[r²SCAN ΔSCF on r²SCAN+rVV10 geometries] Ru(0001), with a quarter layer of O in hcp hollows (2×2), C atom (bonded to 3 H and N; one of 3 alike) of intact adsorbed AlH3(NMe3), coverage 0.99 per nm² (remark: not checked against measurements; at best metastable, as a reacted form is lower): initial-state part of the C 1s shift (relative to C bonded to 3 H and N in gaseous AlH3(NMe3), after adding the adsorbate-free surface's work function) = 0.28 eV
[r²SCAN ΔSCF on r²SCAN+rVV10 geometries] TiN(100) (clean surface), C atom (bonded to 3 H and C; one of 2 alike) of intact adsorbed acetylacetone (enol), coverage 0.86 per nm² (remark: not checked against measurements): initial-state part of the C 1s shift (relative to C bonded to 3 H and C in gaseous Hacac, 1.49 Å from its heavy neighbour, after adding the adsorbate-free surface's work function) = -1.13 eV